First-principles data

## CoNi2B (cobalt nickel boride) (Cmcm), (110) facet, slab thickness = 5.2 Å
r2SCAN+SOC results
DOS near EF (about ±0.2 eV): 0.757 states/eV per atom
largest atomic spin magnetic moment: 1.914 Bohr magnetons
max. abs. orbital moment on a single atom: 0.069 Bohr magnetons

## Hf2CSi (P63/mmc)
OFR2 results
DOS near EF (about ±0.2 eV): 0.340 states/eV per atom

## Ti4TaMn (C2/m), (010) surface, 6.6 Å film
DFT (PBEsol) results
DOS near EF (about ±0.2 eV): 1.477 states/eV per atom

## intermetallic Sc6ZnAl5(010) (Cmmm), slab thickness = 14.2 Å
r2SCAN+D3(BJ) results
DOS near EF (about ±0.2 eV): 0.489 states/eV per atom

## Sc4ZrPd5 (P4/mmm), (110) surface, 9.1 Å film
HSE06 hybrid DFT results
DOS near EF (about ±0.2 eV): 0.530 states/eV per atom

## intermetallic VPd2Cu(110) (P4/mmm), slab thickness = 9.6 Å
r2SCAN meta-GGA results
DOS near EF (about ±0.2 eV): 0.780 states/eV per atom

## Ti3AlO (titanium aluminum oxide) (Cmcm), (110) facet, slab thickness = 8.7 Å
r2SCAN+D3(BJ) results
DOS near EF (about ±0.2 eV): 0.912 states/eV per atom

## intermetallic NbMo2(110) (I4/mmm), slab thickness = 6.7 Å
HSE06 hybrid DFT results
DOS near EF (about ±0.2 eV): 0.791 states/eV per atom

## intermetallic RuRhCoAl(11-20) (P3m1), slab thickness = 5.4 Å
DFT-LDA results
DOS near EF (about ±0.2 eV): 1.365 states/eV per atom
spin polarization ratio near the Fermi energy: -20.93 %
largest atomic spin magnetic moment: 1.792 Bohr magnetons

## MnP-type WP (Pnma)
r2SCAN meta-GGA results
DOS near EF (about ±0.2 eV): 0.358 states/eV per atom

## intermetallic RuCuAl4(101) (P4/nbm), slab thickness = 11.7 Å
r2SCAN meta-GGA results
DOS near EF (about ±0.2 eV): 0.405 states/eV per atom

## Ti2V4W3 (P-3m1), (10-10) surface, 11.3 Å film
DFT (PBEsol) results
DOS near EF (about ±0.2 eV): 1.514 states/eV per atom

## intermetallic Y4ScAg5(110) (P4/mmm), slab thickness = 5.0 Å
HSE06 hybrid DFT results
DOS near EF (about ±0.2 eV): 0.814 states/eV per atom

## MnSbTe (P3m1), two-dimensional structure, number of layers: 1
r2SCAN+rVV10 results
DOS near EF (about ±0.2 eV): 0.420 states/eV per atom
spin polarization ratio near the Fermi energy: 11.64 %
largest atomic spin magnetic moment: 3.450 Bohr magnetons

## intermetallic TaPt2(110) (I4/mmm), slab thickness = 11.9 Å
r2SCAN meta-GGA results
DOS near EF (about ±0.2 eV): 0.458 states/eV per atom

## Co2Ge, (100) film, about 7 Å thick, with Pt for the outermost Co
HSE06 hybrid DFT results
DOS near EF (about ±0.2 eV): 0.288 states/eV per atom
spin polarization ratio near the Fermi energy: 5.28 %
largest atomic spin magnetic moment: 1.973 Bohr magnetons

## intermetallic WAgCu (I4mm)
HSE12 results
DOS near EF (about ±0.2 eV): 0.422 states/eV per atom
average electron speed at the Fermi level: 6.281 10⁵ m/s

## NbW2Mo8 (C2/m), (110) surface, 8.3 Å film
r2SCAN+SOC results
DOS near EF (about ±0.2 eV): 0.837 states/eV per atom

## TiFe2In (P4/mmm)
DFT (PBEsol) results
DOS near EF (about ±0.2 eV): 1.047 states/eV per atom
average electron speed at the Fermi level: 1.722 10⁵ m/s
spin polarization ratio near the Fermi energy: -71.91 %
largest atomic spin magnetic moment: 0.507 Bohr magnetons

## Y6RhZn5 (Cmmm), (010) surface, 7.4 Å film
optPBE-vdW results
DOS near EF (about ±0.2 eV): 0.921 states/eV per atom

## intermetallic Ca3Pd2Au7(100) (C2/m), slab thickness = 13.5 Å
r2SCAN+SOC results
DOS near EF (about ±0.2 eV): 0.380 states/eV per atom

## intermetallic V2MoPd(110) (P4/mmm), slab thickness = 10.8 Å
r2SCAN+SOC results
DOS near EF (about ±0.2 eV): 1.008 states/eV per atom

## YZr4Ru5 (P4/mmm), (101) surface, 9.6 Å film
r2SCAN+rVV10 results
DOS near EF (about ±0.2 eV): 0.402 states/eV per atom

## Hf3Si2 (hafnium silicide) (P4/mbm)
DFT (PBEsol) results
DOS near EF (about ±0.2 eV): 0.689 states/eV per atom